## TaNbN2 (P-6m2, hexagonal)
PBEsol results
bulk modulus: 348 GPa

## MnRu4 (R-3m, rhombohedral)
PBEsol results
density: 11.86 g/cm³
mean distance to the nearest neighbour: 2.578 Å
lattice constant a: 2.639 Å
lattice constant c: 32.01 Å
mean distance from the Ru site to its 12 nearest neighbours: 2.641 Å

## Sn4P3 (R-3m, rhombohedral), -0.75% axial strain in the [11-20] direction
MACE-MPA-0 (machine-learned potential) results
energy relative to the unstrained cell: 0.252 meV/atom
uniaxial stress, positive in tension: -0.458 GPa

## WMoTe4 (P-6m2, hexagonal), (0001)-plane biaxial strain: -0.75%
optB88-vdW results
remark: doubtful
hole mass (harmonic mean over directions): 0.600 m_e

## rock-salt GeC (Fm-3m)
r2SCAN+D3(BJ) results
density: 6.943 g/cm³
mean distance to the nearest neighbour: 2.163 Å
lattice constant a: 4.326 Å
shortest distance from Ge to another atom: 2.163 Å

## SiTeH2 (P4/mmm, tetragonal)
rev-vdW-DF2 results
density of states within about 0.2 eV of the Fermi level: 0.327 states/eV per atom

## AgGaSeTe (P3m1)
PBE+D3(BJ) results
density: 6.033 g/cm³
mean distance to the nearest neighbour: 2.613 Å
lattice constant a: 4.177 Å
lattice constant c: 27.99 Å
mean distance from the Ag site to its 4 nearest neighbours: 2.579 Å

## InBiC3N6 (R3c, rhombohedral)
LDA results
remark: doubtful: it includes the strain energy of another functional's geometry
formation energy: -0.02 eV per atom

## Te2V2O9 (Fdd2, orthorhombic)
PBEsol results
remark: doubtful
hole mass (harmonic mean over directions): 2.725 m_e

## AlB5N4P2 (Cm)
rev-vdW-DF2 results
shortest distance from P to its first shell of neighbours: 1.783 Å
longest distance from P to its first shell of neighbours: 1.885 Å

## delta-MoN (P63mc, hexagonal), +1% axial strain in the [0001] direction
WC results
density of states within about 0.4 eV of the Fermi level: 0.420 states/eV per atom

## LiCoOSe (R3m, rhombohedral), under 6 GPa
r2SCAN results
computed band gap: 0.98 eV